Calculated properties

Calculations on Ga substituting for Pb in PbZnSe2 (P63mc) (1 in 8) with r²SCAN+rVV10 yield a computed widest gap in the density of states around EF of 0.453 eV and a computed energy gap between occupied and unoccupied states of 0.453 eV.